Calculated properties

Cu<sub>2</sub>GeSTe<sub>2</sub> [Imm2, orthorhombic], +3% uniaxial strain along [001] by r2SCAN+D3(BJ)-ATM+SOC => calculated electronic band gap 0.0 eV